Calculated properties

Crystal; Case; Theory; Remark; Result
TiN(100) (clean surface); "reaction [C6H5N]H* + NiCp2 → [C6H5N]Ni(C5H5)* + CpH (NiCp2 = bis(cyclopentadienyl)nickel) at a full inhibitor layer of aniline (bound by aniline → C6H6N* + ½ H2; 4.5 per nm²), less one molecule per cell,, 1.78 nm² cell, gas at 10 Pa"; transition-state theory on optB88-vdW//r2SCAN+rVV10; "not checked against measurements; a spectator ligand has slipped on or left its metal; with estimated vibrations"; "Arrhenius E_a of the reaction from the adsorbed state at 250 °C 2.84 eV; log10 k_fwd (k_fwd in s⁻¹, adsorbed reactant) at 250 °C -14.4; log10 of the reverse rate constant in s⁻¹ at 250 °C 7.8; log10 of the reactive sticking probability at 250 °C -24.0"
a-HfO2 (6.7 OH/nm²); "reaction [C2H5S2]* + HfCl4 → Cl* + [C2H5S2]HfCl3 at a full inhibitor layer of 1,2-ethanedithiol (bound by ethanedithiol + OH* → C2H5S2* + H2O; 3.3 per nm²), 1.19 nm² cell, gas at 10 Pa"; transition-state theory on optB88-vdW//r2SCAN+rVV10; "not checked against measurements; an unconfirmed saddle; one patch of a glass that a learned potential made; with estimated vibrations"; "Arrhenius E_a of the reaction from the adsorbed state at 250 °C 0.56 eV; log10 k_fwd (k_fwd in s⁻¹, adsorbed reactant) at 250 °C 7.8; log10 of the reverse rate constant in s⁻¹ at 250 °C 7.7; log10 of the reactive sticking probability at 250 °C -0.1"
methylated amorphous SiO2 (a model of SiOCH), with 2.8 Si-CH3 and 1.4 OH per nm², carrying the product of Mo(CO)6 → Mo(CO)5* + CO; reaction Mo(CO)5* + H2 → Mo(CO)5(H2) (which leaves the surface), 1.45 nm² cell, gas at 10 Pa; transition-state theory on optB88-vdW//r2SCAN+rVV10; "not checked against measurements; one patch of a glass that a learned potential made; the slab may have a lower form"; "Arrhenius E_a of the reaction from the adsorbed state at 250 °C 0.51 eV; log10 k_fwd (k_fwd in s⁻¹, adsorbed reactant) at 250 °C 6.8; log10 of the reverse rate constant in s⁻¹ at 250 °C 10.1; log10 k_des (k_des in s⁻¹) for the gaseous product at 250 °C 12.4; log10 of the reactive sticking probability at 250 °C -5.1"